DFT results

CsZn2InF6 in Fm-3m by HSE06 hybrid DFT => net magnetic moment 0.00 μB/atom
Mn₃Al₂B₃O₁₂ in #230 by r²SCAN+U (remark: the magnetic order is undecided) => net magnetic moment 0.60 μB/atom
ZrTiCuAs in P4/nmm by r2SCAN meta-GGA => net magnetic moment 0.00 μB/atom
Ca₂NiGe₂ in #12 by r2SCAN meta-GGA => net magnetic moment 0.00 μB/atom
ScNi₃Si₂ in #191 by DFT (PBE) => net magnetic moment 0.00 μB/atom
CsCdP in #194 by r²SCAN+rVV10 => net magnetic moment 0.00 μB/atom
antimony trisulfide in #34 by r²SCAN+rVV10 => net magnetic moment 0.00 μB/atom
Na₃In₃Te₂Se₄ in #160 by DFT (PBEsol) => net magnetic moment 0.00 μB/atom